Simulation summary

formula, case, functional, remark, result
"AlN(0001), with NH2 on three in four of the top Al atoms and NH3 on the rest", "band of the N-H stretch of hydrogen-bonded NH2 bonded to Al (3 modes per cell), 1.0 nm² cell", r2SCAN+rVV10, the slab has an unscreened polarization field, intensity-weighted band centre (harmonic) 3390 1/cm; ω_harm (D in place of H) 2462 1/cm
m-HfO₂, "silicon substituting for hafnium paired with titanium substituting for hafnium (Si_Hf–Ti_Hf), charge 0, C1 symmetry, local vibrational mode: the highest of 2, mainly a stretch of O-Si", PBEsol at r2SCAN's lattice, "its lab check passed, but had no case like this", harmonic wavenumber ν̃ 894 1/cm
"hydroxylated α-Al2O3(0001), with 15.3 bridging OH per nm²", "band of the bend of OH bonded to two Al (the 3rd highest in wavenumber of 4 such; 2 modes per cell) at the reacting site after the step O-H* + Hf(MeCp)2Me(OMe) → O-Hf(MeCp)2(OMe)* + CH4, 1.4 nm² cell", rev-vdW-DF2, "such values missed their lab check in r2SCAN+rVV10; the product may have lower forms; less sure, as it couples to atoms that were held", intensity-weighted band centre (harmonic) 672 1/cm
diamond cubic Si, "arsenic at a substitutional site paired with the oxygen interstitial (As_Si–Oᵢ), charge +1, Cs symmetry, local vibrational mode: the 2nd highest of 2, mostly of atoms other than the defect's O", PBEsol at r2SCAN's lattice, -, "harmonic vibrational frequency (64-site supercell, single k-point) 618 1/cm"